At the DFT (LDA) level, Mg/Si co-substituted wurtzite Al0.75Sc0.25N with cation-site fractions of 8.33% Mg and 8.33% Si (unstressed, disorder represented by a single Al28Sc12Si4Mg4N48 quasirandom cell) (remark: the same calculation in r2SCAN+rVV10 missed its lab check) shows a piezoelectric coupling coefficient kt^2 of 19.8 %.

According to DFT-PBEsol, wurtzite AlN in which Ti replaces 8.33% of the cations and C replaces 8.33% of the anions (unstressed, disorder represented by a single Al44Ti4C4N44 quasirandom cell) (remark: the same calculation in r2SCAN+rVV10 missed its lab check) has a piezoelectric coupling coefficient kt^2 of 10.2 %.

At the r²SCAN+rVV10 level, Zn/Ti co-substituted wurtzite AlN with cation-site fractions of 8.33% Zn and 8.33% Ti ((0001) layer biaxially strained by +1%, one Al40Zn4Ti4N48 quasirandom cell, no configurational averaging) (remark: this method missed its lab check) shows a piezoelectric coupling coefficient kt^2 of 11.0 %.

According to r²SCAN+rVV10, wurtzite AlN with B on 16.7% of the cation sites ((0001) film at 0% biaxial strain, one quasi-random Al40B8N48 cell) (remark: this method missed its lab check) has a piezoelectric coupling coefficient kt^2 of 3.7 %.

At the DFT (LDA) level, Mg/Hf co-substituted wurtzite GaN with cation-site fractions of 16.7% Mg and 16.7% Hf ((0001) layer biaxially strained by -2%, one Ga32Mg8Hf8N48 quasirandom cell, no configurational averaging) (remark: not checked against measurements) shows a piezoelectric coupling coefficient kt^2 of 3.8 %.

According to DFT-HSE06, Cd-doped wurtzite ZnO with Cd on 4.17% of cation sites (unstressed, disorder represented by a single Zn46Cd2O48 quasirandom cell) (remark: not checked against measurements) has a piezoelectric coupling coefficient kt^2 of 7.4 %.

At the r²SCAN+rVV10 level, Lu-doped wurtzite GaN with Lu on 33.3% of cation sites ((0001) layer biaxially strained by +3%, one Ga32Lu16N48 quasirandom cell, no configurational averaging) (remark: not checked against measurements) shows a piezoelectric coupling coefficient kt^2 of 19.8 %.

According to DFT (LDA), wurtzite AlN with Mg on 8.33% of the cation sites and Si on 8.33% of the cation sites ((0001) film at +1% biaxial strain, one quasi-random Al40Mg4Si4N48 cell) (remark: the same calculation in r2SCAN+rVV10 missed its lab check) has a piezoelectric coupling coefficient kt^2 of 10.8 %.

At the r²SCAN+rVV10 level, Ca/Hf co-substituted wurtzite GaN with cation-site fractions of 12.5% Ca and 12.5% Hf (unstressed, disorder represented by a single Ga36Ca6Hf6N48 quasirandom cell) (remark: not checked against measurements) shows a piezoelectric coupling coefficient kt^2 of 6.3 %.

According to r²SCAN+rVV10, Ca/Zr co-substituted wurtzite AlN with cation-site fractions of 16.7% Ca and 16.7% Zr ((0001) layer biaxially strained by +2%, one Al32Ca8Zr8N48 quasirandom cell, no configurational averaging) (remark: this method missed its lab check) has a piezoelectric coupling coefficient kt^2 of 18.2 %.

At the r²SCAN+rVV10 level, wurtzite GaN with Zn on 25% of the cation sites and Ti on 25% of the cation sites (stress-free, one quasi-random Ga24Zn12Ti12N48 cell) (remark: not checked against measurements) shows a piezoelectric coupling coefficient kt^2 of 3.0 %.

According to DFT-PBEsol, O-doped wurtzite AlN with O on 6.25% of anion sites and charge-compensating vacancies on 2.08% of cation sites (Al47N45O3 cell, film with (0001) orientation at 0% equibiaxial strain) (remark: the same calculation in r2SCAN+rVV10 missed its lab check) has a piezoelectric coupling coefficient kt^2 of 7.6 %.

According to DFT-PBEsol, Zn/Hf co-substituted wurtzite GaN with cation-site fractions of 16.7% Zn and 16.7% Hf ((0001) layer biaxially strained by -2%, one Ga32Zn8Hf8N48 quasirandom cell, no configurational averaging) (remark: not checked against measurements) has a piezoelectric coupling coefficient kt^2 of 2.3 %.

At the DFT (LDA) level, Mg/Zr co-substituted wurtzite AlN with cation-site fractions of 8.33% Mg and 8.33% Zr ((0001) layer biaxially strained by 0%, one Al40Mg4Zr4N48 quasirandom cell, no configurational averaging) (remark: the same calculation in r2SCAN+rVV10 missed its lab check) shows a piezoelectric coupling coefficient kt^2 of 12.9 %.

At the DFT-r2SCAN level, wurtzite GaN with Sb on 33.3% of the cation sites (stress-free, one quasi-random Ga32Sb16N48 cell) (remark: not checked against measurements; functionals disagree widely) shows a piezoelectric coupling coefficient kt^2 of 2.5 %.

According to DFT-PBEsol, w-Al0.75Sc0.25N with 6.25% Si and 2.08% compensating vacancies on the cation sublattice ((0001) layer biaxially strained by 0%, one Al32Sc12Si3N48 quasirandom cell, no configurational averaging) (remark: the same calculation in r2SCAN+rVV10 missed its lab check) has a piezoelectric coupling coefficient kt^2 of 18.1 %.

At the r²SCAN+rVV10 level, Ga/La co-substituted wurtzite AlN with cation-site fractions of 4.17% Ga and 4.17% La (unstressed, disorder represented by a single Al44Ga2La2N48 quasirandom cell) (remark: this method missed its lab check) shows a piezoelectric coupling coefficient kt^2 of 6.3 %.

According to DFT-HSE06, w-GaN with 12.5% Si and 4.17% compensating vacancies on the cation sublattice (unstressed, disorder represented by a single Ga40Si6N48 quasirandom cell) (remark: not checked against measurements) has a piezoelectric coupling coefficient kt^2 of 1.8 %.

At the DFT (LDA) level, In-doped wurtzite GaN with In on 33.3% of cation sites ((0001) layer biaxially strained by -3%, one Ga32In16N48 quasirandom cell, no configurational averaging) (remark: not checked against measurements) shows a piezoelectric coupling coefficient kt^2 of 1.0 %.

At the DFT-r2SCAN level, wurtzite Al0.67Sc0.33N with B on 8.33% of the cation sites (stress-free, one quasi-random Al28Sc16B4N48 cell) (remark: the same calculation in r2SCAN+rVV10 missed its lab check) shows a piezoelectric coupling coefficient kt^2 of 12.7 %.

According to DFT (LDA), Sc-doped wurtzite AlN with Sc on 41.7% of cation sites ((0001) layer biaxially strained by +1%, one Al28Sc20N48 quasirandom cell, no configurational averaging) (remark: the same calculation in r2SCAN+rVV10 missed its lab check; functionals disagree widely) has a piezoelectric coupling coefficient kt^2 of 48.8 %.

At the DFT-PBEsol level, wurtzite AlN with Mg on 8.33% of the cation sites and Ti on 8.33% of the cation sites ((0001) film at +2% biaxial strain, one quasi-random Al40Mg4Ti4N48 cell) (remark: the same calculation in r2SCAN+rVV10 missed its lab check) shows a piezoelectric coupling coefficient kt^2 of 20.0 %.

According to DFT-r2SCAN, wurtzite AlN with Sc on 25% of the cation sites ((0001) film at -2% biaxial strain, one quasi-random Al36Sc12N48 cell) (remark: the same calculation in r2SCAN+rVV10 missed its lab check) has a piezoelectric coupling coefficient kt^2 of 7.9 %.

According to DFT-PBEsol, Zn/Si co-substituted wurtzite Al0.67Sc0.33N with cation-site fractions of 4.17% Zn and 4.17% Si (unstressed, disorder represented by a single Al28Sc16Si2Zn2N48 quasirandom cell) (remark: the same calculation in r2SCAN+rVV10 missed its lab check) has a piezoelectric coupling coefficient kt^2 of 22.9 %.

According to DFT-r2SCAN, Mg/Hf co-substituted wurtzite AlN with cation-site fractions of 8.33% Mg and 8.33% Hf ((0001) layer biaxially strained by -3%, one Al40Mg4Hf4N48 quasirandom cell, no configurational averaging) (remark: the same calculation in r2SCAN+rVV10 missed its lab check) has a piezoelectric coupling coefficient kt^2 of 4.3 %.

According to DFT-r2SCAN, wurtzite Al0.75Sc0.25N in which Ti replaces 8.33% of the cations and C replaces 8.33% of the anions (unstressed, disorder represented by a single Al32Sc12Ti4C4N44 quasirandom cell) (remark: the same calculation in r2SCAN+rVV10 missed its lab check) has a piezoelectric coupling coefficient kt^2 of 18.0 %.

According to r²SCAN+rVV10, Li/Sc co-substituted wurtzite ZnO with cation-site fractions of 4.17% Li and 4.17% Sc (unstressed, disorder represented by a single Zn44Li2Sc2O48 quasirandom cell) (remark: not checked against measurements) has a piezoelectric coupling coefficient kt^2 of 10.5 %.

At the DFT-PBEsol level, wurtzite BeO (stress-free) (remark: not checked against measurements) shows a piezoelectric coupling coefficient kt^2 of 0.4 %.

According to r²SCAN+rVV10, Mg/Ta co-substituted wurtzite AlN with cation-site fractions of 4.17% Mg and 2.08% Ta (unstressed, disorder represented by a single Al45Mg2TaN48 quasirandom cell) (remark: this method missed its lab check) has a piezoelectric coupling coefficient kt^2 of 8.0 %.

According to DFT (LDA), wurtzite Al0.75Sc0.25N in which Be replaces 6.25% of the cations and 2.08% of the N sites are left vacant for charge compensation (unstressed, disorder represented by a single Al33Sc12Be3N47 quasirandom cell) (remark: the same calculation in r2SCAN+rVV10 missed its lab check) has a piezoelectric coupling coefficient kt^2 of 17.6 %.

According to DFT-HSE06, Sb-doped wurtzite AlN with Sb on 16.7% of cation sites (unstressed, disorder represented by a single Al40Sb8N48 quasirandom cell) (remark: the same calculation in r2SCAN+rVV10 missed its lab check) has a piezoelectric coupling coefficient kt^2 of 2.0 %.

At the DFT-PBEsol level, wurtzite Zn0.67Mg0.33O with La on 8.33% of the cation sites and compensating vacancies on 4.17% of the cation sites (stress-free, one quasi-random Zn26Mg16La4O48 cell) (remark: not checked against measurements) shows a piezoelectric coupling coefficient kt^2 of 14.6 %.